According to optB88-vdW//r2SCAN+rVV10, the reaction CoCp2 → Co(C5H5)* + C5H5* (CoCp2 = bis(cyclopentadienyl)cobalt) on Co(0001) (clean surface) (supercell area of 0.84 nm²) (remark: r2SCAN+rVV10 missed its lab check on barriers; from a constrained structure, not a true saddle) has a transition-state energy relative to the separated reactants of -0.83 eV. According to r2SCAN+rVV10, the reaction Hf(NO3)4 → Hf(NO3)3* + NO3* on hydroxylated monoclinic ZrO2(-111), with 4.5 bridging OH per nm² (1.33 nm² cell) (remark: this method missed its lab check on barriers; a higher saddle may lie on the way) has a transition-state energy relative to the separated reactants of -2.87 eV. At the r2SCAN+rVV10 level, the reaction MoO2Br* + H2 → MoHOBr(OH)* on β-Si3N4(0001) with 6.0 OH and 6.0 NH per nm², carrying the product of O-H* + MoO2Br2 → O-MoO2Br* + HBr (1.50 nm² cell) (remark: not checked against measurements; the reference surface relaxed to a lower form; the slab has a lower form) shows a transition-state energy relative to the separated reactants of 1.50 eV and a reaction energy with the products still adsorbed, referenced to the separated reactants of 0.26 eV. According to ωB97M-V//r2SCAN+rVV10, the reaction O-[C6H11]* + HfCp(NMe2)3 → O-Hf(C5H5)(NMe2)2* + [C6H11]NMe2 (HfCp(NMe2)3 = (cyclopentadienyl)tris(dimethylamido)hafnium) at a full inhibitor layer of 3-hexyne (bound by hexyne + H* → C6H11*; 2.5 per nm²), less one molecule per cell, on amorphous HfO2 with 6.7 OH per nm² (1.19 nm² cell) (remark: not checked against measurements; an unconfirmed saddle; one patch of a glass that a learned potential made) has a transition-state energy relative to the separated reactants of 0.26 eV and an E$_{TS}$ − E$_{IS}$, with the adsorbed state as initial state (IS) of 1.49 eV.